First-principles data

[r²SCAN+U and HSE06] HfTaMoO6 (space group P-31c): highest polar LO phonon frequency = 712 cm-1